{"compound": "orthorhombic ordered Hf0.75Ti0.25O2", "space_group": "Pmm2, #25", "method": "HSE06+D3(BJ)", "calculated lowest direct band-gap energy E_dir [eV]": 4.349}